Formula & Symmetry & Method & V/N [Å^3/atom] \\
\hline
MgScPt & Pnma & r²SCAN+SOC & 18.9 \\